DFT results

amorphous InGaZnO4, O atom (bonded to 1 In, 1 Ga and 1 Zn; 3.21 Å from the defect) at interstitial H (charge -1; as H on metal; nearest metals In at 1.9 Å, In at 2.0 Å, Ga at 3.2 Å, Ga at 3.3 Å and Ga at 3.4 Å); DFT-r2SCAN (remark: such values missed their lab check; a learned potential made the glass; usually not the lowest form at this charge; includes a lasting rearrangement of the glass); ¹⁷O quadrupolar coupling constant C_Q: 5.21 MHz; EFG asymmetry parameter η: 0.46